With r2SCAN+rVV10, we obtain for an O vacancy near the o-HfO2(100)/a-SiO2 interface (1.8 Å into the orthorhombic HfO2 from interface 1, total charge 0, reaction: the O vacancy + H2 → 2 H on its cations) (remark: one path at one site in one model; an end point may not be fully relaxed; not checked against measurements) an EIS − E(site⁰) − E(H2, gas) of -0.03 eV.
Calculations on an O vacancy close to the interface of polar 4H-SiC surfaces with nitrided SiO2 (0.6 Å into the amorphous SiO2 from interface 2, the C face, (000-1), of 4H-SiC against nitrided SiO2, total charge 0, reaction: Si-C + H2 → Si-H + H-C) with RPBE (remark: one path at one site in one model; may include a change elsewhere in the stack; the reactants have a lower arrangement; not checked against measurements) yield an EIS − E(site⁰) − E(H2, gas) of 0.83 eV.
With HISS, we obtain for an intact Al–O bond near the interface of non-crystalline Al2O3 on a monolayer of MoS2 (2.1 Å into the amorphous Al2O3 from interface 1, total charge 0, reaction: Al-O + H2 → Al-H + H-O) (remark: one path at one site in one model; may include a change elsewhere in the stack; not checked against measurements) an EIS − E(site⁰) − E(H2, gas) of 0.90 eV and a transition-state energy relative to the isolated neutral site and gas-phase H2 of 2.62 eV.
Calculations on a regular Si-O bond near the interface of HfO2/nitrided SiO2 on Si(001) (1.4 Å into the amorphous SiO2 from interface 2, the first interface of SiO2 with HfO2, total charge 0, reaction: Si-O + H2 → Si-H + H-O) with DFT (r2SCAN) (remark: one path at one site in one model; an end point may not be fully relaxed; the path dips below its start; the reactants have a lower arrangement; not checked against measurements) yield an EIS − E(site⁰) − E(H2, gas) of 0.15 eV.
Calculations on a near-interface oxygen vacancy in the a-Al2O3/ZnO(11-20) stack (5.5 Å into the ZnO from interface 1, total charge 0, reaction: the O vacancy + H2 → 2 H on its cations) with r2SCAN+rVV10 (remark: one path at one site in one model; not checked against measurements) yield an EIS − E(site⁰) − E(H2, gas) of 1.63 eV, a transition-state energy relative to the isolated neutral site and gas-phase H2 of 2.08 eV and an energy of the reaction-path end point relative to the neutral site and H2 at infinite separation of 0.59 eV.
With RPBE, we obtain for a-Al2O3/a-SiO2 interface with a nearby oxygen vacancy (0.5 Å into the amorphous SiO2 from interface 1, total charge 0, reaction: the O vacancy + H2 → 2 H on its cations) (remark: one path at one site in one model; not checked against measurements) an EIS − E(site⁰) − E(H2, gas) of 0.16 eV, a transition-state energy relative to the isolated neutral site and gas-phase H2 of 2.74 eV and an energy of the reaction-path end point relative to the neutral site and H2 at infinite separation of 0.21 eV.
Calculations on a regular Zr-O bond near the interface of amorphous ZrO2 on amorphous Al2O3 (1.3 Å into the amorphous ZrO2 from interface 1, total charge 0, reaction: Zr-O + H2 → Zr-H + H-O) with r2SCAN+rVV10 (remark: one path at one site in one model; not checked against measurements) yield an EIS − E(site⁰) − E(H2, gas) of 1.02 eV, a transition-state energy relative to the isolated neutral site and gas-phase H2 of 1.40 eV and an energy of the reaction-path end point relative to the neutral site and H2 at infinite separation of 0.64 eV.